Simulation summary

[PBEsol] Ru3/MoS2 monolayer, freestanding, with 1 in 16 top S atoms vacant, no chemical reaction with the support (remark: the same calculation in r2SCAN+rVV10 missed its lab check): energy of the heaped or upright form less the flat-lying form = 1.47 eV
[rev-vdW-DF2] cluster of 3 Cu atoms on Si(100)-(2×1) whose dimers each bear one OH group and one H atom, with the OH groups confined to one side of the row, no chemical reaction with the support (remark: the same calculation in r2SCAN+rVV10 missed its lab check; an atom lies within the surface; rests on an intact structure that is metastable against reacting with the surface; the flat form isn't level): energy of the heaped or upright form less the flat-lying form = 0.04 eV
[PBEsol] Ag_5 on NH-terminated TiN(111), NH filling every site of the next N layer, no chemical reaction with the support (remark: the same calculation in r2SCAN+rVV10 missed its lab check; a larger cell may hold a lower, longer shape; an idealized termination): energy of the heaped or upright form less the flat-lying form = -0.16 eV
[r²SCAN+rVV10] a 4-atom Cu cluster on α-cristobalite SiO2(101) with 4.9 NH2 per nm², unreacted with the surface (remark: this method missed its lab check; may include a change of the surface itself; the surface is metastable, as it has a lower form; the flat form isn't level): energy of the heaped or upright form less the flat-lying form = 0.18 eV